First-principles data

Hg$_{5}$Se$_{4}$Te [R3m, no. 160] by AM05 -> formation energy per atom -0.27 eV per atom